DFT results

Ti(NMe2)4 adsorbed on clean Al(111), non-dissociative adsorption, θ = 0.91 nm⁻² | r2SCAN+rVV10 (remark: partly dissociated, with a bond stretched by over 18%) | shortest Ti-Al bond length between adsorbate and surface: 3.12 Å | shortest N-Al bond length between adsorbate and surface: 1.97 Å | largest change in Ti-N bond length on adsorption: 0.377 Å | largest change in C-N bond length on adsorption: 0.033 Å | largest change in C-H bond length on adsorption: -0.011 Å